Within DFT-HSE06, Al5As3Sb2 (Cm, No. 8) is found to have a calculated lowest direct bandgap of 1.870 eV. Within PBEsol+DMFT, Sn substituting for Ge in MnIrCoGe (F-43m) (25% Sn) is found to have a largest lasting magnetic moment of any d shell in the paramagnetic regime of 3.629 μ_B and a largest instantaneous d-shell magnetic moment of 3.772 μ_B. A substitutional Al impurity at the Pt site (AlPt) (site 3 of 3) in intermetallic La4Pt3Cu (Pmm2, No. 25) (1-in-12 replacement) was studied in DFT-HSE06, where its average DOS within approximately ±0.4 eV of the Fermi level equals 0.663 states/eV per atom. Within rev-vdW-DF2, a substitutional Hg impurity at the Cd site (HgCd) (site 1 of 3) in cadmium zinc sulfide Cd6ZnS7 (F222, No. 22) (1-in-12 replacement) is found to have an energy of substitution of 1.00 eV. Within DFT-PBEsol, a substitutional In impurity at the Na site (InNa) (site 1 of 2) in C14 Laves phase Na2Ba (P63/mmc, No. 194) (1-in-24 replacement) is found to have an average DOS within approximately ±0.4 eV of the Fermi level of 0.807 states/eV per atom. The (10-11) surface of MoPd4 (R-3m) (7.1 Å film) was studied in DFT-r2SCAN, where its specific surface energy equals 1.98 J m⁻². In4AlPSb4 (100) (Imm2, No. 44) (4.4 Å thick layer) was studied in DFT-r2SCAN, where its specific surface energy equals 0.39 J m⁻². orthorhombic silver indium selenide (010) (4.3 Å thick layer) was studied in DFT-HSE06, where its E_vac − E_CBM equals 3.66 eV. A (110)-oriented surface of tin cobalt germanide SnCoGe (F-43m, No. 216) (14.5 Å thick layer) was studied in HSEsol (remark: doubtful: it includes the strain energy of another functional's geometry), where its specific surface energy equals 1.27 J m⁻². GaAl3Sb2As2 (Amm2, No. 38) was studied in LC-ωPBE, where its volume equals 24.9 Å³/atom. Within DFT-HSE06, a (100)-oriented surface of bismuth trifluoride (BiF3) (Cmcm, No. 63) (9.5 Å thick layer) is found to have a specific surface energy of 0.41 J m⁻². LaCo2Ga5 (Immm) was studied in WC, where its average DOS within approximately ±0.4 eV of the Fermi level equals 0.564 states/eV per atom. Within revTPSS, the strontium lead copper oxide SrPbCuO3 (C2/c, No. 15) is found to have an average DOS within approximately ±0.4 eV of the Fermi level of 0.152 states/eV per atom. Within PBEsol+SOC, a (100)-oriented surface of barium cobalt germanide BaCo2Ge2 (I4/mmm, No. 139) (4.0 Å thick layer) (remark: doubtful) is found to have a net spin moment of 0.00 Bohr magnetons per atom. Within DFT-HSE06, intermetallic TaRuRhGa (100) (I-4m2, No. 119) (6.2 Å thick layer) (remark: doubtful: it includes the strain energy of another functional's geometry) is found to have a specific surface energy of 2.72 J m⁻². intermetallic BaSr3Pd (100) (I4mm, No. 107) (12.1 Å thick layer) was studied in optPBE-vdW, where its calculated band-gap energy equals 0.00 eV. intermetallic Ba2CuZn (10-10) (P63/mmc, No. 194) (3.9 Å thick layer) was studied in DFT-HSE06 (remark: doubtful: the k-mesh, or the interpolation on it, may be too coarse), where its average DOS within approximately ±0.2 eV of the Fermi level equals 1.105 states/eV per atom. Within vdW-DF2, a (11-20) surface slab of strontium nickel silicide SrNiSi2 (approximately 10 Å thick, indexed in the ordered unit cell, with Ir on the outermost Ni sites) is found to have an average DOS within approximately ±0.2 eV of the Fermi level of 0.443 states/eV per atom. Within DFT-r2SCAN, intermetallic Ni2Ga2Al (11-20) (P-3m1, No. 164) (4.0 Å thick layer) is found to have an average DOS within approximately ±0.2 eV of the Fermi level of 0.635 states/eV per atom. A substitutional Mo impurity at the Ta site (Mo_Ta) in tantalum vanadium oxide Ta2VO6 (P42/mnm, No. 136) (1-in-8 replacement) was studied in mBEEF (remark: not the ground state), where its total magnetic moment per cell equals 13 μ_B and its maximum local spin moment equals 2.386 μ_B. Within HSEsol, the (010) surface of Rb2NaMnO4 (P21/m) (14.9 Å film) is found to have a maximum local spin moment of 1.633 μ_B. Within DFT-HSE06, the (100) surface of YZnSn2 (P4/nmm) (8.6 Å film) (remark: doubtful: it includes the strain energy of another functional's geometry) is found to have a specific surface energy of 0.93 J m⁻². Within DFT (LDA), a substitutional I impurity at the Te site (ITe) (site 1 of 4) in Cd3STe2 (P1, No. 1) (1-in-8 replacement) (remark: doubtful: it includes the strain energy of another functional's geometry) is found to have an energy of substitution of 0.11 eV. Within DFT-r2SCAN, the (11-20) surface of Sc4Ag2CuAl (R-3m) (7.1 Å film) is found to have an average nearest-neighbour interatomic distance of 2.812 angstrom, a z_max − z_min of the slab's atomic positions of 5.228 angstrom and a minimum interatomic distance of 2.666 angstrom. Within MACE-MPA-0 (machine-learned potential), NaAg2Bi3ZrS8 (C2/m, No. 12) is found to have a volume of 24.3 Å³/atom. A substitutional Cd impurity at the In site (CdIn) (site 1 of 7) in In7As2Sb5 (P1, No. 1) (1-in-14 replacement) was studied in DFT (LDA) (remark: doubtful: it includes the strain energy of another functional's geometry), where its energy of substitution equals 0.49 eV. A neutral S vacancy (VS) (next to 1 Cu, 2 Mg and 1 Sn) in magnesium copper tin sulfide MgCuSnS4 (Imma, No. 74) (pure-element reservoirs, 28-atom supercell) was studied in DFT-PBEsol, where its defect formation energy equals 0.29 eV. A neutral Zn vacancy (VZn) in wurtzite zinc sulfide (36-atom supercell, S-rich conditions) was studied in DFT-PBEsol (remark: doubtful), where its defect formation energy equals 2.40 eV. A neutral Sc vacancy (Vac_Sc) (site 2 of 2) in scandium titanium vanadium oxide Sc2TiVO6 (R3, No. 146) (40-site supercell) was studied in PBEsol+SOC (remark: not the ground state), where its total magnetic moment per cell equals 8.993 μ_B, its maximum local spin moment equals 1.843 μ_B and its largest orbital moment magnitude on any atom equals 0.069 μ_B. the niobium iridium palladium silicide Nb4IrPd3Si4 (Pm, No. 6) was studied in rMS-RPBEl, where its average DOS within approximately ±0.4 eV of the Fermi level equals 0.506 states/eV per atom. A neutral Cu-on-Au antisite defect (CuAu) in intermetallic AuCu3 (P63/mmc, No. 194) (24-atom supercell, Au-rich conditions) was studied in SCAN (remark: doubtful: it includes the strain energy of another functional's geometry), where its defect formation energy equals 0.72 eV. A (001)-oriented surface of tantalum titanium oxide TaTi2O6 (P42/mnm, No. 136) (8.9 Å thick layer) was studied in HSEsol, where its calculated band-gap energy equals 1.48 eV.